DFT results

FeNiSeTe (P3m1), 3 + 3 superlattice / RPBE / near-Fermi-level density of states (DOS, window half-width ≈ 0.4 eV) 0.968 states/eV per atom / spin polarisation in the vicinity of the Fermi level -33.61 % / highest spin magnetic moment among all atomic sites 2.392 μ_B